DFT results

Task: estimate the optB88-vdW//r²SCAN+rVV10 result for the reaction [C5H14NSi]* + HfCl4 → Cl* + [C5H14NSi]HfCl3* at a full inhibitor layer of (dimethylamino)trimethylsilane (bound by SiMe3(NMe2) → SiC5H14N* + ½ H2; 2.0 per nm²) on bare rhodium(111) (surface cell area 0.99 nm²) (remark: not checked against measurements; its electronic state is in doubt; r2SCAN+rVV10's magnetism here may be an artefact).
Answer: transition-state energy relative to the separated reactants 0.28 eV, barrier height measured from the adsorbed state 1.14 eV and ΔE, separated reactants → adsorbed products 0.01 eV

Task: estimate the transition-state theory on rev-vdW-DF2//r²SCAN+rVV10 result for the reaction O-H* + Hf(NMe2)4 → O-Hf(NMe2)3* + HNMe2 (Hf(NMe2)4 = tetrakis(dimethylamido)hafnium) at a full inhibitor layer of bis(dimethylamino)dimethylsilane (bound by SiMe2(NMe2)2 + H* → SiC4H12N* + C2H7N; 1.7 per nm²) on amorphous HfO2 surface with an OH density of 6.7 nm⁻² (surface cell area 1.19 nm², p = 10 Pa) (remark: not checked against measurements; from a constrained structure, not a true saddle; includes a rearrangement of the surface; one patch of a glass that a learned potential made; the top may be a constrained point on the way into the layer; with estimated vibrations).
Answer: activation energy for reaction out of the adsorbed state from the Arrhenius equation at 250 °C 1.20 eV, log10 k_fwd (k_fwd in s⁻¹, adsorbed reactant) at 250 °C -3.3, lg(k_rev/s⁻¹), T = 250 °C 3.5 and decadic logarithm of the reaction probability per incident molecule at 250 °C -16.3

Task: estimate the transition-state theory on HSE06-D3(BJ)//r²SCAN+rVV10 result for the reaction N-H* + Ru(PhEt)(Et-chd) → N-Ru(Et-chd)(PhEt·H)* (Ru(PhEt)(Et-chd) = (1-ethyl-1,4-cyclohexadiene)(ethylbenzene)ruthenium) on amorphous Si3N4 with 4.3 F and 4.3 NH per nm² (1.16 nm² cell, gas at 10 Pa) (remark: r2SCAN+rVV10 missed its lab check on sticking probabilities; a higher saddle may lie on the way; a lower path may exist; crowded by its periodic images; its edge-sharing tetrahedra may be unusually reactive; one patch of a glass that a learned potential made; the slab has a lower form; with estimated vibrations).
Answer: log10 k_fwd (k_fwd in s⁻¹, adsorbed reactant) at 250 °C -9.8

Task: estimate the rev-vdW-DF2//r²SCAN+rVV10 result for the reaction [C6H6N]* + ZrCp(NMe2)3 → NMe2* + [C6H6N]Zr(C5H5)(NMe2)2* (ZrCp(NMe2)3 = (cyclopentadienyl)tris(dimethylamido)zirconium) at a full inhibitor layer of aniline (bound by aniline → C6H6N* + ½ H2; 4.5 per nm²), less one molecule per cell, on pristine (100) surface of TiN (surface cell area 1.78 nm²) (remark: not checked against measurements).
Answer: transition-state energy relative to the separated reactants 1.67 eV and barrier height measured from the adsorbed state 2.37 eV

Q: What does transition-state theory on rev-vdW-DF2//r²SCAN+rVV10 give for bis(ethylcyclopentadienyl)ruthenium adsorbed on a full inhibitor layer of butanethiol (bound by BuSH → C4H9S* + ½ H2; 5.0 per nm²) on Mo(110)-(2×1)-O (0.5 ML, threefold hollow sites) (surface cell area 1.82 nm²) (remark: not checked against measurements; with estimated vibrations)?
A: The Arrhenius E_des for intact molecular desorption at 250 °C is 0.60 eV, the log10 of the rate constant for non-dissociative desorption in s⁻¹ at 150 °C is 11.1 and the log10 of the rate constant for non-dissociative desorption in s⁻¹ at 250 °C is 12.5.

Q: What does transition-state theory on HSE06-D3(BJ)//r²SCAN+rVV10 give for the reaction O-H* + Hf(NMe2)4 → O-Hf(NMe2)3* + HNMe2 (Hf(NMe2)4 = tetrakis(dimethylamido)hafnium) at a full inhibitor layer of (dimethylamino)trimethylsilane (bound by SiMe3(NMe2) + H* → SiC3H9* + C2H7N; 2.8 per nm²), less one molecule per cell, on native oxide of Co metal (wurtzite CoO(0001) model, 5.7 bridging OH groups per nm²) (surface cell area 1.40 nm², p = 10 Pa) (remark: not checked against measurements; with estimated vibrations)?
A: The activation energy for reaction out of the adsorbed state from the Arrhenius equation at 250 °C is 0.20 eV, the log10 k_fwd (k_fwd in s⁻¹, adsorbed reactant) at 250 °C is 11.1, the lg(k_rev/s⁻¹), T = 250 °C is 5.2 and the decadic logarithm of the reaction probability per incident molecule at 250 °C is -5.8.

Q: What does r²SCAN+rVV10 give for dimethylbis(methylcyclopentadienyl)hafnium adsorbed on a full inhibitor layer of bis(dimethylamino)dimethylsilane (bound by SiMe2(NMe2)2 → SiC4H12N* + C2H6N*; 1.3 per nm²), less one molecule per cell, on bare tungsten(110) (surface cell area 1.48 nm²) (remark: the inhibitors move aside, over an unknown barrier)?
A: The shortest Hf–W distance between the molecule and the surface (Hf in the molecule, W in the surface) is 2.83 Å, the shortest C–W distance between the molecule and the surface (C in the molecule, W in the surface) is 2.16 Å, the vertical position of the precursor's Hf atom relative to the topmost non-hydrogen atom of the unperturbed layer, positive above is -1.0 Å and the adsorbate net charge from Bader analysis is -1.44 e.

Q: What does r²SCAN+rVV10 give for the reaction O-H* + TiI4 → O-TiI3* + HI at a full inhibitor layer of (dimethylamino)trimethylsilane (bound by SiMe3(NMe2) + H* → SiC3H9* + C2H7N; 2.8 per nm²), less one molecule per cell, on amorphous SiO2 surface with an OH density of 4.1 nm⁻² (surface cell area 1.45 nm²) (remark: one patch of a glass that a learned potential made; the slab has a lower form)?
A: The transition-state Bader charge of the reacting O atom is -1.42 e, the transition-state Bader charge of the reacting H atom is 0.39 e, the transition-state Bader charge of the reacting Ti atom is 1.83 e and the transition-state Bader charge of the reacting I atom is -0.45 e.

Q: What does HSE06-D3(BJ)//r²SCAN+rVV10 give for the reaction aniline → NHPh* + H* (by N-H scission) on Ge(100)-(2×1), with one H on each dimer atom (1.28 nm² cell) (remark: r2SCAN+rVV10 missed its lab check on barriers)?
A: The barrier height measured from the adsorbed state is 1.12 eV and the transition-state energy relative to the separated reactants is 0.62 eV.

Task: estimate the rev-vdW-DF2//r²SCAN+rVV10 result for the reaction RuO4 → RuO3* + O* at a full inhibitor layer of isopropanol (bound by iPrOH → C3H7O* + ½ H2; 3.4 per nm²), less one molecule per cell, on bare copper(111) (surface cell area 1.48 nm²) (remark: not checked against measurements).
Answer: ΔE, separated reactants → adsorbed products -2.37 eV

Task: estimate the transition-state theory on r²SCAN+rVV10 result for the reaction HfCp(NMe2)3 → Hf(NMe2)3* + C5H5* (HfCp(NMe2)3 = (cyclopentadienyl)tris(dimethylamido)hafnium) on O-precovered Ru(0001) (θ = 0.25 ML, hcp hollows, 2×2 structure) (surface cell area 1.01 nm², p = 10 Pa) (remark: this method missed its lab check on sticking probabilities; crowded by its periodic images; from a constrained structure, not a true saddle; the adsorbed molecule has a nearly broken bond; the product can fall back, so it assumes a further step that takes 1 s; with estimated vibrations).
Answer: log10 of the site-normalised net rate (s⁻¹) at 150 °C, parallel reactions not considered 3.7, log10 of the site-normalised net rate (s⁻¹) at 250 °C, parallel reactions not considered 3.8, log10 of the site-normalised net rate (s⁻¹) at 350 °C, parallel reactions not considered 3.2 and log10 of the site-normalised net rate (s⁻¹) at 450 °C, parallel reactions not considered 0.4

Q: What does optB88-vdW//r²SCAN+rVV10 give for the reaction Ru(tmm)(CO)3 → C7H5O3Ru* + H* (by C-H scission; Ru(tmm)(CO)3 = tricarbonyl(trimethylenemethane)ruthenium) at a full inhibitor layer of acetic acid (bound by AcOH → C2H3O2* + ½ H2; 7.2 per nm²), less one molecule per cell, on bare Pt(111) (1.67 nm² cell) (remark: not checked against measurements)?
A: The ΔE, separated reactants → adsorbed products is 1.30 eV.

Task: estimate the transition-state theory on HSE06-D3(BJ)//r²SCAN+rVV10 result for the reaction Ge-H* + MoCl5 → Ge-Cl* + MoHCl4 on H-terminated Si0.5Ge0.5(100)-(2×1) (one H per dimer atom) (surface cell area 1.22 nm², p = 10 Pa) (remark: r2SCAN+rVV10 missed its lab check on sticking probabilities; one random arrangement of the alloy; with estimated vibrations).
Answer: log10 of the site-normalised net rate (s⁻¹) at 150 °C, parallel reactions not considered 3.8, log10 of the site-normalised net rate (s⁻¹) at 250 °C, parallel reactions not considered 3.1, log10 of the site-normalised net rate (s⁻¹) at 350 °C, parallel reactions not considered 2.5 and log10 of the site-normalised net rate (s⁻¹) at 450 °C, parallel reactions not considered 2.2

Task: estimate the transition-state theory on r²SCAN+rVV10 result for the reaction [C5H7O2]* + MoCl5 → Cl* + [C5H7O2]MoCl4* at a full inhibitor layer of acetylacetone (enol) (bound by Hacac + OH* → C5H7O2* + H2O; 2.5 per nm²) on disordered RuO2 layer on Ru(0001), with 3.8 OH per nm² (a model of ruthenium's native oxide) (1.57 nm² cell, gas at 10 Pa) (remark: not checked against measurements; from a constrained structure, not a true saddle; one patch of a glass that a learned potential made; the top may be a constrained point on the way into the layer; with estimated vibrations).
Answer: log10(ν / s⁻¹) of the reaction out of the adsorbed state at 400 °C 13.2 and log10 k_fwd (k_fwd in s⁻¹, adsorbed reactant) at 400 °C -1.4

Q: What does r²SCAN+rVV10 give for the reaction O-H* + MoO2Cl2 → O-MoO2Cl* + HCl at a full inhibitor layer of (dimethylamino)dimethyl(octyl)silane (bound by SiMe2(nOct)(NMe2) + H* → SiC10H23* + C2H7N; 2.7 per nm²) on amorphous Al2O3 surface with an OH density of 7.2 nm⁻² (surface cell area 1.11 nm²) (remark: not checked against measurements; an unconfirmed saddle; one patch of a glass that a learned potential made; the slab has a lower form)?
A: The transition-state energy relative to the separated reactants is 0.71 eV and the barrier height measured from the adsorbed state is 1.34 eV.

Q: What does rev-vdW-DF2//r²SCAN+rVV10 give for the reaction Ru(tmm)(CO)3 → Ru(tmm)(CO)2* + CO (Ru(tmm)(CO)3 = tricarbonyl(trimethylenemethane)ruthenium) at a full inhibitor layer of ethanol (bound by EtOH + OH* → C2H5O* + H2O; 3.4 per nm²), less one molecule per cell, on amorphous MoO3 with 4.1 OH per nm² (a model of molybdenum's native oxide) (1.46 nm² cell) (remark: not checked against measurements; from a constrained structure, not a true saddle; one patch of a glass that a learned potential made)?
A: The transition-state energy relative to the separated reactants is 0.98 eV, the barrier height measured from the adsorbed state is 1.54 eV and the change in transition-state energy due to the inhibitor (inhibited − uninhibited, most favorable site on each) is 0.12 eV.

Task: estimate the r²SCAN+rVV10 result for the reaction O-H* + Ru(cymene)(chd) → O-Ru(chd)(cymene·H)* (Ru(cymene)(chd) = (1,3-cyclohexadiene)(p-cymene)ruthenium) on amorphous Ta2O5 with 4.7 OH per nm² (1.27 nm² cell) (remark: one patch of a glass that a learned potential made; the slab has a lower form).
Answer: bond distance of the new H-C bond in the final state 1.10 Å and bond distance of the new Ru-O bond in the final state 2.24 Å

Task: estimate the r²SCAN+rVV10 result for the reaction O-[C3H9Si]* + HfCl4 → O-HfCl3* + [C3H9Si]Cl at a full inhibitor layer of (dimethylamino)trimethylsilane (bound by SiMe3(NMe2) + H* → SiC3H9* + C2H7N; 2.8 per nm²), less one molecule per cell, on wurtzite-phase ZnO(0001) hydroxylated to a coverage of 5.6 bridge-bonded OH per nm² (surface cell area 1.44 nm²) (remark: an unconfirmed saddle; the polar slab has an unscreened field).
Answer: transition-state Si–Cl distance (reacting atoms) 2.18 Å, transition-state Hf–O distance (reacting atoms) 1.95 Å, transition-state Si–O distance (reacting atoms) 2.18 Å and transition-state Hf–Cl distance (reacting atoms) 2.62 Å

Q: What does transition-state theory on optB88-vdW//r²SCAN+rVV10 give for the reaction C5H7O2* + H2 → Hacac + H* at a full inhibitor layer of acetylacetone (enol) (bound by Hacac → C5H7O2* + ½ H2; 2.7 per nm²) on bare cobalt(0001) (surface cell area 1.47 nm², p = 10 Pa) (remark: r2SCAN+rVV10 missed its lab check on layers' densities and losses; the loss may only thin the layer)?
A: The log10 of the site-normalised net rate (s⁻¹) at 150 °C, parallel reactions not considered is -10.5, the log10 of the site-normalised net rate (s⁻¹) at 250 °C, parallel reactions not considered is -7.9, the log10 of the site-normalised net rate (s⁻¹) at 350 °C, parallel reactions not considered is -6.2 and the log10 of the site-normalised net rate (s⁻¹) at 450 °C, parallel reactions not considered is -5.0.